amorphous SiO<sub>2</sub> slab terminated with OH at an areal density of 4.1 nm⁻², etch step (*O)SiF3 + CH2F2(g) → *OCH2F + SiF4(g) (CH2F2 breaking the last Si-O back bond; once the site has reacted with 2 HF), at the Si that starts bonded to F at 1.56, F at 1.57, F at 1.57 and O at 1.60 Å, whose 1.60 Å bond breaks, 1.45 nm² cell
functional: rev-vdW-DF2//r²SCAN+rVV10
remark: not checked against measurements; one patch of a glass that a learned potential made; one site of one small amorphous model; the surface is metastable, as it has a lower form
energy of adsorption before reaction (negative = favourable): -0.28 eV
energy of reaction for infinitely separated reactants and products: 0.10 eV
reaction energy from separated reactants to separated products at the most favorable site found: -0.14 eV
reaction energy before product desorption (relative to isolated reactants): -0.18 eV

AlN (10-10) surface, NH<sub>2</sub>:Al = 1:1 and H:N = 1:1 in the top layer, NH<sub>2</sub> on Al and H on N, reaction N-H* + MgCp2 → N-Mg(C5H5)* + CpH (first ligand exchange), 0.93 nm² cell
functional: RPBE//r²SCAN+rVV10
remark: not checked against measurements
ΔE<sub>ads</sub> before reaction (negative if bound): 0.72 eV
E<sub>rxn</sub> (separated products vs. separated reactants): 0.50 eV
reaction energy at the most stable site found, from separated reactants to separated products: 0.35 eV
energy of the adsorbed products relative to the separated reactants, before desorption: 1.28 eV
desorption energy E<sub>des</sub> (gaseous product): -0.77 eV

Ge(111)-H surface, reaction SiCl4(g) + H* → SiCl3* + HCl(g) (exchange with a surface group; the two bonds swap partners) at a surface Ge atom, 1.25 nm² cell
functional: HSE06-D3(BJ)//r²SCAN+rVV10 with a CCSD(T) cluster correction
remark: not checked against measurements
ΔE<sub>ads</sub> before reaction (negative if bound): -0.35 eV
E<sub>rxn</sub> (separated products vs. separated reactants): 0.19 eV
energy of the adsorbed products relative to the separated reactants, before desorption: -0.02 eV
desorption energy E<sub>des</sub> (gaseous product): 0.21 eV

H-terminated Ge(001)-(2×1) except at the reaction site, reaction SiH4(g) → SiH3* + H* (dissociative adsorption; SiH3 goes to the Ge atom and H to the Sn atom) at the two atoms of one dimer (bare Ge and bare Sn), 2.56 nm² cell
functional: RPBE//r²SCAN+rVV10
remark: not checked against measurements
ΔE<sub>ads</sub> before reaction (negative if bound): 0.08 eV
overall reaction energy, from the separated reactants to the product: -0.60 eV

am-HfO<sub>2</sub> with 6.7 F per nm² of surface, ligand transfer F* + HCOOH → HCOO* + HF, which hands HCOO to a top Hf atom (originally bonded to 5 F and 1 O), 1.19 nm² cell
functional: HSE06-D3(BJ)//r²SCAN+rVV10
remark: not checked against measurements; one patch of a glass that a learned potential made; the surface is metastable, as it has a lower form
adsorption energy of the reactant in the initial state, negative when bound: -1.44 eV
reaction energy at infinite separation of both reactants and products: -0.15 eV
ΔE from separated reactants to adsorbed products, prior to desorption: -0.71 eV
desorption energy of the product molecule: 0.56 eV
energy of the separated products relative to the separated reactants, in the most stable surface configuration found: -0.22 eV

amorphous InGaZnO<sub>4</sub> surface bearing 6.9 OH per square nanometre, etch step *Ga + *OH + HCl(g) → *Ga-Cl + H2O(g) (HCl turning OH into H2O, with its Cl going to Ga), 1.16 nm² cell
functional: ωB97M-V//r²SCAN+rVV10
remark: not checked against measurements; one patch of a glass that a learned potential made; the surface is metastable, as it has a lower form
adsorption energy of the reactant in the initial state, negative when bound: -0.38 eV
reaction energy at infinite separation of both reactants and products: -0.78 eV
ΔE from separated reactants to adsorbed products, prior to desorption: -1.41 eV
desorption energy of the product molecule: 0.63 eV

bare Al(111), reaction MoF6 → MoF5* + F* (dissociative adsorption), 1.10 nm² cell
functional: r²SCAN+rVV10
remark: not checked against measurements
ΔE<sub>ads</sub> before reaction (negative if bound): -3.64 eV
overall reaction energy, from the separated reactants to the product: -3.54 eV
reaction energy for the lowest-energy site found, from separated reactants to product: -4.24 eV

H-terminated Si(001)-(2×1) except at the reaction site, reaction Si3H8(g) → Si2H5* + SiH3* (dissociative adsorption) at the two atoms of one dimer (bare Si and bare Si), 2.36 nm² cell
functional: HSE06-D3(BJ)//r²SCAN+rVV10 with a ωB97M-V cluster correction
remark: not checked against measurements
ΔE<sub>ads</sub> before reaction (negative if bound): -0.77 eV
overall reaction energy, from the separated reactants to the product: -2.94 eV

(0001) surface of β-Si<sub>3</sub>N<sub>4</sub> covered by 6.0 NH<sub>2</sub> and 6.0 NH per nm², reaction N-SiH2Cl* + NH3 → N-SiH2(NH2)* + HCl (co-reactant's ligand exchange; following N-H* + SiH2Cl2 → N-SiH2Cl* + HCl; the grafted Si is bonded to one NH of the surface), 1.50 nm² cell
functional: rev-vdW-DF2//r²SCAN+rVV10
remark: not checked against measurements
ΔE<sub>ads</sub> before reaction (negative if bound): -0.29 eV
E<sub>rxn</sub> (separated products vs. separated reactants): 0.59 eV
energy of the adsorbed products relative to the separated reactants, before desorption: 0.05 eV
desorption energy E<sub>des</sub> (gaseous product): 0.53 eV

clean GaAs(001)-β2(2×4), reaction GaCl3(g) → GaCl2* + Cl* (dissociative adsorption; GaCl2 goes to the Ga atom and Cl to the As atom) at a threefold atom at the trench's edge and the dimer atom that it bears (bare Ga and bare As), 2.55 nm² cell
functional: RPBE//r²SCAN+rVV10
remark: not checked against measurements
ΔE<sub>ads</sub> before reaction (negative if bound): -0.69 eV
reaction energy for the lowest-energy site found, from separated reactants to product: -0.12 eV

bare (0001) surface of α-Al<sub>2</sub>O<sub>3</sub>, etch step *AlF + HF(g) → *AlF-F + H (on 1 O) (HF splitting its H-F bond; once the site has reacted with 1 HF), 1.37 nm² cell
functional: ωB97M-V//r²SCAN+rVV10
remark: not checked against measurements
adsorption energy of the reactant in the initial state, negative when bound: -0.66 eV
reaction energy ΔE<sub>r</sub> from the isolated reactants to the product: -0.32 eV
ΔE of the same dissociation (separated reactants → most stable product found, not necessarily bonded as written): -0.70 eV

clean GaN(10-10), strained by +3.0% in its plane, reaction Ga(CH3)3(g) → Ga(CH3)2* + CH3* (dissociative adsorption; Ga(CH3)2 goes to the N atom and CH3 to the Ga atom) at two bonded surface atoms (bare Ga and bare N), 1.40 nm² cell
functional: HSE06-D3(BJ)//r²SCAN+rVV10
remark: not checked against measurements
ΔE<sub>ads</sub> before reaction (negative if bound): -1.71 eV
overall reaction energy, from the separated reactants to the product: -2.61 eV

4H-SiC(11-20) that is otherwise covered with H, reaction H(g) + Cl* → HCl(g) (abstraction by a radical) at a surface Si atom, a neighbouring C bears H, 1.07 nm² cell
functional: r²SCAN+rVV10
remark: not checked against measurements
ΔE<sub>ads</sub> before reaction (negative if bound): -0.08 eV
E<sub>rxn</sub> (separated products vs. separated reactants): 0.24 eV
energy of the adsorbed products relative to the separated reactants, before desorption: 0.09 eV
desorption energy E<sub>des</sub> (gaseous product): 0.15 eV

hydroxylated wurtzite ZnO(10-10), with 3.0 terminal OH, 3.0 bridging OH and 3.0 H2O per nm², reaction O-H* + Hf(NEtMe)4 → O-Hf(NEtMe)3* + HNEtMe (first ligand exchange), 1.34 nm² cell
functional: rev-vdW-DF2//r²SCAN+rVV10
remark: not checked against measurements
ΔE<sub>ads</sub> before reaction (negative if bound): -1.10 eV
E<sub>rxn</sub> (separated products vs. separated reactants): -1.52 eV
reaction energy at the most stable site found, from separated reactants to separated products: -1.58 eV
energy of the adsorbed products relative to the separated reactants, before desorption: -1.28 eV

chlorine-terminated Si(001)-2×1 surface, reaction SiH2(g) + Cl* → SiH2Cl* (insertion in a surface bond) at a surface Ge atom next to Ge, 2.36 nm² cell
functional: ωB97M-V//r²SCAN+rVV10
remark: not checked against measurements; a structure isn't fully relaxed
ΔE<sub>ads</sub> before reaction (negative if bound): -1.64 eV
overall reaction energy, from the separated reactants to the product: -3.09 eV

clean 2×1 surface of pseudomorphic Si<sub>0.75</sub>Ge<sub>0.25</sub>(001) with the Si in-plane lattice parameter (in-plane strain −1.0%), reaction AsH3(g) → AsH2* + H* (dissociative adsorption) at the two atoms of one dimer (bare Si and bare Si), 2.36 nm² cell
functional: rev-vdW-DF2//r²SCAN+rVV10
remark: not checked against measurements; one random arrangement of the alloy
ΔE<sub>ads</sub> before reaction (negative if bound): -0.83 eV
overall reaction energy, from the separated reactants to the product: -2.20 eV

bare Ru(0001), reaction Ti(NMe2)4 → Ti(NMe2)3* + NMe2* (dissociative adsorption), 1.01 nm² cell
functional: r²SCAN+rVV10
remark: not checked against measurements
ΔE<sub>ads</sub> before reaction (negative if bound): -3.74 eV
overall reaction energy, from the separated reactants to the product: -3.13 eV
reaction energy for the lowest-energy site found, from separated reactants to product: -4.08 eV

hydroxylated monoclinic ZrO<sub>2</sub>(-111) with 4.5 bridging OH/nm², reaction OH* + EtSH → SEt* + H2O (surface group's replacement), 1.33 nm² cell
functional: r²SCAN+rVV10
remark: not checked against measurements
ΔE<sub>ads</sub> before reaction (negative if bound): -0.93 eV

amorphous AlOF, ligand transfer F* + SiCl2(CH3)2 → Cl* + SiFCl(CH3)2, which hands Cl to a top Al atom (originally bonded to 4 F and 2 O), 1.39 nm² cell
functional: RPBE//r²SCAN+rVV10
remark: not checked against measurements; one site of one small amorphous model; the starting site has a lower form
adsorption energy of the reactant in the initial state, negative when bound: 0.12 eV
reaction energy at infinite separation of both reactants and products: 0.03 eV
ΔE from separated reactants to adsorbed products, prior to desorption: -0.12 eV
desorption energy of the product molecule: 0.15 eV

adsorbate-free NiO(100), ligand transfer O* + SOCl2 → O-SOCl* + Cl*, which hands Cl to a top Ni atom (originally bonded to 5 O), 1.38 nm² cell
functional: r²SCAN+rVV10
remark: not checked against measurements; a surface atom is also pulled from its site
adsorption energy of the reactant in the initial state, negative when bound: -2.11 eV

hydroxylated (010) surface of β-Ga<sub>2</sub>O<sub>3</sub> with terminal and bridging OH densities of 5.8 and 5.8 nm⁻², respectively, reaction O-H* + SnCl4 → O-SnCl3* + HCl (first ligand exchange), 1.37 nm² cell
functional: RPBE//r²SCAN+rVV10
remark: not checked against measurements
ΔE<sub>ads</sub> before reaction (negative if bound): -0.19 eV
E<sub>rxn</sub> (separated products vs. separated reactants): 0.60 eV
reaction energy at the most stable site found, from separated reactants to separated products: 0.28 eV
energy of the adsorbed products relative to the separated reactants, before desorption: 0.95 eV
desorption energy E<sub>des</sub> (gaseous product): -0.35 eV

hydroxylated rutile SnO<sub>2</sub>(110) with 4.7 terminal OH and 4.7 bridging OH per nm², reaction OH* + MeSO3H → O3SMe* + H2O (surface group's replacement), 1.29 nm² cell
functional: HSE06-D3(BJ)//r²SCAN+rVV10
remark: not checked against measurements; sensitive to the slab's thickness
ΔE<sub>ads</sub> before reaction (negative if bound): -0.95 eV
E<sub>rxn</sub> (separated products vs. separated reactants): -0.78 eV
reaction energy at the most stable site found, from separated reactants to separated products: -0.91 eV
energy of the adsorbed products relative to the separated reactants, before desorption: -1.42 eV
desorption energy E<sub>des</sub> (gaseous product): 0.64 eV